First-principles data

Q: What does r2SCAN give for CaLaZnSi3 [Fmmm] (remark: metallic, and in good metals electrons carry most of the heat)?
A: The bulk over shear modulus is 1.39, the longitudinal sound speed is 5.96 km/s, the transverse sound speed is 3.61 km/s, the mean sound speed is 3.99 km/s, the Debye temperature is 429 K and the minimum lattice thermal conductivity is 0.95 W/(m K).

Q: What does HSE06 give for Ag2BeSnTe4 [I-42m]?
A: The calculated least direct gap is 0.31 eV, the calculated band gap with spin-orbit coupling is 0.07 eV and the calculated least direct gap with spin-orbit coupling is 0.07 eV.

Q: What does r2SCAN give for BaCuSi [P213]?
A: The plasma frequency is 2.04 eV, the rms Fermi velocity is 2.96 ×10⁵ m/s and the resistivity times mean free path is 37.6 ×10⁻¹⁶ Ω m².

Task: estimate the r2SCAN result for Sr2Zn4InAl3 [P-4m2].
Answer: bulk modulus 57 GPa

Task: estimate the r2SCAN shifted to the HSE06 gap result for CuNb2O6 [C2/m].
Answer: refractive index at 589 nm (along b) 2.06, refractive index at 589 nm (at 4° from c) 2.10 and refractive index at 589 nm (nearly perpendicular to the bc plane) 2.23

Q: What does r2SCAN give for Al17O21N3 [P1]?
A: The elastic constant (C44) is 176 GPa, the elastic constant (C55) is 84.5 GPa, the elastic constant (C66) is 186 GPa, the elastic constant (C14) is 3.1 GPa, the elastic constant (C15) is 3.9 GPa and the elastic constant (C16) is -0.2 GPa.

Q: What does r2SCAN+rVV10 give for P3N3Br3F3 [Cmc21]?
A: The mean electron effective mass is 1.20 m_e.

Q: What does r2SCAN+rVV10 give for GdAuSnTe3 [Cmcm]?
A: The field gradient Vzz (Gd) is -6.93 ×10²¹ V/m², the field gradient's asymmetry (Gd) is 0.43, the quadrupole coupling size (Gd) is 213 MHz, the highest NQR line (Gd) is 110 MHz, the field gradient Vzz (Sn) is 4.93 ×10²¹ V/m² and the field gradient's asymmetry (Sn) is 0.47.